formula, space group, theory, "softest optical mode frequency at the Γ point (r2SCAN, negative for an unstable mode) [cm^-1]", "highest zone-centre mode frequency from r²SCAN, neglecting LO–TO splitting [cm^-1]", minimum r2SCAN phonon frequency at cell-doubling zone-boundary points (negative if imaginary) [cm^-1], highest phonon frequency calculated with r2SCAN [cm^-1]
trifluorosulfonium tetrafluoroborate ((SF3)(BF4)), "P31c, #159", "r²SCAN+rVV10, harmonic", 14, 1188, -9, 1193